According to r²SCAN, ordered ReSe0.25Te1.75 (P3m1) has a total magnetic moment per atom of 0.28 μB/atom.

According to revPBE, RuCo5 (P2/m) ([010] axis strained uniaxially by +1%) has a total magnetic moment per atom of 1.44 μB/atom.

According to r2SCAN+rVV10, pyrophanite (manganese titanate) (R-3) has a total magnetic moment per atom of 0.00 μB/atom.

At the GGA-PBEsol level, TbCuIn (P-62m) (-2.25% biaxial strain in the (0001) plane) shows a total magnetic moment per atom of 2.04 μB/atom.

According to GGA-PBEsol, ScTaMnCo (P4mm) has a total magnetic moment per atom of 0.00 μB/atom.

At the HSE03 level, Ba2HfRuO6 (P4/mmm) (-1.6% (001) biaxial strain) (remark: not the ground state; doubtful: the run may have ended in a false, metastable or unconverged electronic or spin state) shows a total magnetic moment per atom of 0.01 μB/atom.

At the GGA-PBE level, YVO3 (Pnma) shows a total magnetic moment per atom of 0.40 μB/atom.

At the r2SCAN+rVV10 level, Sr2HfRuO6 (C2/m) shows a total magnetic moment per atom of 0.20 μB/atom.